Within HSE, Mg7AgSi4 (Cm) (middle pair) (remark: doubtful: it includes the strain energy of another functional's geometry) is found to have a binding energy Eb of the defect pair (negative for attraction) of 0.566 eV.
Within r²SCAN-L, orthorhombic Ir2Te3 (Pbcn, orthorhombic) (remark: doubtful: it includes the strain energy of another functional's geometry) is found to have a heat of formation of -0.23 eV/atom.
Within PBEsol+DMFT, a two-dimensional (2D) nanosheet of rhombohedral CrCl3 (R-3, rhombohedral) (1L) is found to have a maximum long-time d-shell magnetic moment in the paramagnetic phase of 3.046 Bohr magnetons and a maximum short-time (τ = 0) d-shell moment of 3.210 Bohr magnetons.
the (10-10) rhombohedral BaRh2In surface (R-3m, rhombohedral) (d_slab = 8.0 Å) was studied in HSE, where its calculated VBM–CBM gap equals 0.00 eV.
Within GGA-PBEsol, Se-site I (site 1 of 2) in orthorhombic Cu3PS2Se2 (Pmn21, orthorhombic) (1 in every 8 substituted) is found to have a substitutional energy of 0.87 eV.
Within HSE, the (11-20) trigonal BaFeO6I surface (P312, trigonal) (d_slab = 7.9 Å) (remark: not the ground state) is found to have a calculated VBM–CBM gap of 1.60 eV.
Within GGA-PBEsol, half-Heusler NbCoGe is found to have a heat of formation of -0.58 eV/atom.
the (10-10) β-Po surface (d_slab = 8.2 Å) was studied in GGA-PBEsol, where its work function φ equals 4.30 eV.
the (110) tetragonal TaAl surface (I41/amd, tetragonal) (d_slab = 11.1 Å) was studied in r²SCAN+SOC, where its work function φ equals 4.11 eV.
the (100) tetragonal MgY2Se3 surface (I4/mmm, tetragonal) (d_slab = 7.9 Å) was studied in mBEEF, where its work function φ equals 3.26 eV.
the (110) cubic HfPdCuGa surface (F-43m, cubic) (d_slab = 8.8 Å) was studied in r²SCAN+SOC, where its specific surface energy equals 1.69 J/m².
orthorhombic ZrTiTa2N4 (Pmm2, orthorhombic) was studied in BEEF-vdW, where its DOS within ~0.4 eV of EF equals 0.379 states/eV per atom.
The (101) surface of Mg3Ge2 (P43212) (9.9 Å film) was studied in rMS-RPBEl (remark: doubtful: it includes the strain energy of another functional's geometry), where its specific surface energy equals 0.68 J/m².
Within HSE, the (11-20) rhombohedral NiTe surface (R3m, rhombohedral) (d_slab = 10.3 Å) is found to have a DOS within ~0.2 eV of EF of 0.215 states/eV per atom.
monoclinic BaC2 (C2/c, monoclinic) was studied in HISS, where its calculated maximum gap around the Fermi energy equals 3.754 eV and its calculated energy of the lowest unoccupied state relative to the highest occupied state equals 3.754 eV.
the (10-10) hexagonal GdPdSb surface (P63mc, hexagonal) (d_slab = 3.9 Å) was studied in PBEsol+U+SOC, where its calculated VBM–CBM gap equals 0.00 eV.
Within GGA-PBEsol, orthorhombic La2Ni3 (Cmce, orthorhombic) is found to have a heat of formation of -0.32 eV/atom.
Within GGA-PBEsol, the (110) orthorhombic Pd7SnP2 surface (Fmmm, orthorhombic) (d_slab = 5.9 Å) is found to have a DOS within ~0.2 eV of EF of 0.459 states/eV per atom.
orthorhombic YbMgGe (Pnma, orthorhombic) was studied in r²SCAN, where its DOS within ~0.4 eV of EF equals 4.851 states/eV per atom.
Within AM05, the (100) tetragonal FePt2Ni surface (I-4m2, tetragonal) (d_slab = 5.6 Å) (remark: doubtful) is found to have a spin polarisation near the Fermi level of -49.08 %.
Within HSE, Al-site Ge (site 1 of 2) in rhombohedral In2Ga3Al2P7 (R3m, rhombohedral) (x_Ge = 16.7%) is found to have a calculated energy of the lowest unoccupied state relative to the highest occupied state of 0.000 eV and a maximum spin magnetic moment on a single atom of 0.132 Bohr magnetons.
Within r²SCAN, the (11-20) trigonal CeTi2O6 surface (P-31m, trigonal) (d_slab = 10.1 Å) is found to have an IP of 7.35 eV.
Within HSE, the (001) orthorhombic SrCa2Ir surface (Cmcm, orthorhombic) (d_slab = 13.8 Å) is found to have a DOS within ~0.2 eV of EF of 0.395 states/eV per atom.
the (10-11) rhombohedral YLuO3 surface (R-3, rhombohedral) (d_slab = 9.3 Å) was studied in GAM, where its IP equals 4.73 eV.